First-principles data

Q: What does optB86b-vdW on r2SCAN geometries give for tantalum diffusing by the vacancy mechanism in Mo3Si in Pm-3n, #223 (occupying the Mo lattice site, associated with a missing Mo atom) (remark: not checked against measurements)?
A: The solute-vacancy binding energy (positive if they attract) is 0.14 eV.

Q: What does GGA-PBEsol give for the band of the antisymmetric Ge-H stretch of GeH3 bonded to Ge (2 modes per cell) at the reacting site after the step Ge2H6(g) → GeH3* + GeH3* (at two bonded surface atoms (bare Ge and bare Ge)) on otherwise H-covered Si(110) (1.3 nm² cell) (remark: not checked against measurements; the product may have lower forms)?
A: The infrared intensity (per cell, field normal to the surface) is 5.0 km/mol.